Computed values

Zr3Rh2PdAlIn2 (Amm2, #38), +1% biaxial strain in the (001) plane by PET-OMAD-S (machine-learned potential) -> mean atomic volume 18 Å^3/atom
NiRhF6 (P312, #149) by HSEsol -> net spin moment 0.4 μB/atom
Ca5MgTe5S (Cm, #8), +1.5% biaxial strain in the (100) plane, other dimensions held by MS1 -> calculated band gap Eg 2.1 eV
Hf2InC MAX phase, -3% uniaxial strain along [1-100] by vdW-DF2 -> density of states N(E) averaged over approximately EF ± 0.2 eV 0.257 states/eV per atom
Mo2NiCo (P4/mmm, #123) by BLYP (remark: doubtful) -> density of states N(E) averaged over approximately EF ± 0.2 eV 0.918 states/eV per atom, average band velocity magnitude at EF 3.263 10⁵ m/s
K2PbCd2Te4 (C2/m, #12), -2% uniaxial strain along [100] by HSE06 hybrid DFT -> unit-cell parameter a 16.94 Å, b-axis lattice constant 4.646 Å, c-axis length 8.633 Å, mass per unit volume 5.278 g/cm³, ⟨dNN⟩ 3.051 Å, shortest Pb–X distance (X in the first shell) 3.265 Å
VMo3 (Fm-3m, #225), at 7.5 GPa by DFT (PBEsol) -> density of states N(E) averaged over approximately EF ± 0.2 eV 0.522 states/eV per atom, average band velocity magnitude at EF 6.545 10⁵ m/s
C6H8As2 (P21/c) by rVV10 -> calculated band gap Eg 1.0 eV
GaAl3P2Sb2 (Amm2, #38), -3% uniaxial strain along [001], other dimensions held by HSE06 hybrid DFT -> calculated Eg (direct) 1.126 eV, hole effective mass (harmonic mean over directions) 0.232 m_e, energy relative to the unstrained structure 7.614 meV atom⁻¹, σ_uniaxial (tensile > 0) -3.336 GPa
Li3MoO3H3 (R3, #146) by DD-r²SCANH -> calculated Eg (direct) 5.323 eV
Cu2HgZrS2Te2 (C2, #5), -2.25% uniaxial strain along [001] by HSE06 hybrid DFT -> calculated Eg (direct) 1.171 eV, energy relative to the unstrained structure 0.915 meV atom⁻¹, σ_uniaxial (tensile > 0) -0.596 GPa
CuMn2Se4 (C2/m) by DFT-LDA (remark: doubtful: the result may owe much to the strain of another method's geometry) -> net spin moment 0.9 μB/atom